Computed values

formula	space group	functional	atomic volume [Å³/atom]
hexagonal LaAu<sub>4</sub>Sn	P6/mmm	HSE06 hybrid DFT	22.3